Calculated properties

[DFT (PBE)] ordered Hf0.5Zr0.5S2, 2D sheet, uniaxially strained in-plane by +3%, normal to a shortest lattice vector, remaining dimensions unchanged: hole eff. mass (directional harmonic avg.) = 0.264 m_e, E_strain = 7.859 meV/atom, σ_2D (uniaxial, tensile positive) = 2.167 N/m
[r2SCAN meta-GGA] AlBN2 in P3m1, (0001) in-plane biaxial strain of -3%: hole eff. mass (directional harmonic avg.) = 1.059 m_e, E_strain = 30.81 meV/atom, direction-averaged in-plane stress σ_ip (positive for tension) = -21.38 GPa